Calculated properties

- amorphous fluorinated silicon oxide (SiOF) with 7 at.% fluorine (simulation cell Si36F8O68), reaction Si-O + H2S → Si-SH + H-O of one molecule with one Si-O bond, at a typical Si–O–Si linkage of 168°, breaking bond 1.61 Å, target Si bonded to 4 O, leaving O to 2 Si: transition-state theory on r2SCAN+rVV10 (remark: not checked against measurements; the glass is a bond-switching model; rough, as the saddle's unstable mode wasn't resolved; no tunnelling or back reaction) log₁₀ A (pre-exponential factor A in s⁻¹, with zero-point correction, 25 °C) 11.7, log10 of the reaction rate constant k in s⁻¹ at 400 °C, starting from the molecular precursor state beside the bond -3.2, log10(r/s⁻¹) for the per-bond rate r at 400 °C and an equilibrium gas pressure of 1 bar -12.5, log₁₀ A (pre-exponential factor A in s⁻¹, with zero-point correction, 400 °C) 11.7, log10 of the reaction rate constant k in s⁻¹ at 900 °C, starting from the molecular precursor state beside the bond 3.2, log10(r/s⁻¹) for the per-bond rate r at 900 °C and an equilibrium gas pressure of 1 bar -5.2
- amorphous InGaZnO4 network, reaction In-O + H2 → In-H + H-O of one molecule with one In-O bond, at a representative 2.26 Å In–O bond, with the attacked In coordinated by 6 O, and the leaving O by 2 Zn and 2 In at 90°, 99° and 132° to that bond: transition-state theory on r2SCAN+rVV10 (remark: not checked against measurements; a learned potential made the glass; reducing the cations instead may be far more favourable; no tunnelling or back reaction) log₁₀ A (pre-exponential factor A in s⁻¹, with zero-point correction, 25 °C) 12.9, log₁₀ A (pre-exponential factor A in s⁻¹, with zero-point correction, 400 °C) 12.7, log₁₀ A (pre-exponential factor A in s⁻¹, with zero-point correction, 900 °C) 12.5
- amorphous GeSe2 network, reaction Ge-Se + HBr → Ge-Br + H-Se of one molecule with one Ge-Se bond, scission of a representative 2.65 Å bond, with 3 Se around the attacked germanium and 3 Ge around the leaving selenium, whose other bonds lie 97° and 105° from it: transition-state theory on r2SCAN+rVV10 (remark: not checked against measurements; a learned potential made the glass; the attacked bond doesn't fully break; no tunnelling or back reaction) log₁₀ A (pre-exponential factor A in s⁻¹, with zero-point correction, 900 °C) 13.0
- amorphous GeS2, reaction Ge-S + NH3 → Ge-NH2 + H-S of one molecule with one Ge-S bond, at one 2.21 Å bond picked as typical, with the attacked Ge bonded to 4 S, and the leaving S to 2 Ge at an angle of 99° to the bond: transition-state theory on r2SCAN+rVV10 (remark: not checked against measurements; a learned potential made the glass; no tunnelling or back reaction) log₁₀ A (pre-exponential factor A in s⁻¹, with zero-point correction, 25 °C) 15.3, log10 of the reaction rate constant k in s⁻¹ at 400 °C, starting from the molecular precursor state beside the bond 1.1, log10(r/s⁻¹) for the per-bond rate r at 400 °C and an equilibrium gas pressure of 1 bar -1.8, log₁₀ A (pre-exponential factor A in s⁻¹, with zero-point correction, 400 °C) 13.8, log10 of the reaction rate constant k in s⁻¹ at 900 °C, starting from the molecular precursor state beside the bond 6.1, log10(r/s⁻¹) for the per-bond rate r at 900 °C and an equilibrium gas pressure of 1 bar 1.5
- BPSG with an atomic ratio B:P:Si = 3:2:14 (modeled as Si28B6P4O75), reaction Si-O + HCl → Si-Cl + H-O of one molecule with one Si-O bond, at a typical Si–O–Si linkage of 138°, breaking bond 1.6 Å, target Si bonded to 4 O, leaving O to 2 Si: transition-state theory on r2SCAN+rVV10 (remark: not checked against measurements; the glass is a bond-switching model; rough, as the saddle's unstable mode wasn't resolved; the attacked bond doesn't fully break; no tunnelling or back reaction) log₁₀ A (pre-exponential factor A in s⁻¹, with zero-point correction, 25 °C) 12.1, log10 of the reaction rate constant k in s⁻¹ at 400 °C, starting from the molecular precursor state beside the bond -3.0, log10(r/s⁻¹) for the per-bond rate r at 400 °C and an equilibrium gas pressure of 1 bar -7.0, log₁₀ A (pre-exponential factor A in s⁻¹, with zero-point correction, 400 °C) 12.0, log10 of the reaction rate constant k in s⁻¹ at 900 °C, starting from the molecular precursor state beside the bond 3.3, log10(r/s⁻¹) for the per-bond rate r at 900 °C and an equilibrium gas pressure of 1 bar -1.8
- hydrogenated amorphous silicon carbide (SiC:H) with 42% H (modelled as Si40C44H60), reaction Si-C + HCl → Si-Cl + H-C of one molecule with one Si-C bond, at one 1.92 Å bond picked as typical, with the attacked Si bonded to 4 C, and the leaving C to 2 H and 2 Si at angles of 103°, 109° and 120° to the bond: transition-state theory on r2SCAN+rVV10 (remark: not checked against measurements; the glass is a bond-switching model; no tunnelling or back reaction) log₁₀ A (pre-exponential factor A in s⁻¹, with zero-point correction, 900 °C) 13.3
- amorphous MgSiO3, reaction Mg-O + NH3 → Mg-NH2 + H-O of one molecule with one Mg-O bond, at one 2.09 Å bond picked as typical, with the attacked Mg bonded to 5 O, and the leaving O to 1 Si and 3 Mg at angles of 91°, 95° and 104° to the bond: transition-state theory on r2SCAN+rVV10 (remark: not checked against measurements; a learned potential made the glass; other bonds change too; includes the molecule's move from another atom, where it may react more easily; rough, as the saddle's unstable mode wasn't resolved; a higher saddle may lie on the way; no tunnelling or back reaction) log₁₀ A (pre-exponential factor A in s⁻¹, with zero-point correction, 25 °C) 13.4, log₁₀ A (pre-exponential factor A in s⁻¹, with zero-point correction, 400 °C) 13.3, log₁₀ A (pre-exponential factor A in s⁻¹, with zero-point correction, 900 °C) 13.3
- amorphous Si4O5N2 network, reaction Si-N + HBr → Si-Br + H-N of one molecule with one Si-N bond, one reaction site picked for a low-lying product, bond length 1.75 Å, first shell of the attacked Si: 2 O and 2 N, of the leaving N: 3 Si at 88° and 137° to the bond: transition-state theory on r2SCAN+rVV10 (remark: not checked against measurements; a learned potential made the glass; no tunnelling or back reaction) log₁₀ A (pre-exponential factor A in s⁻¹, with zero-point correction, 900 °C) 12.9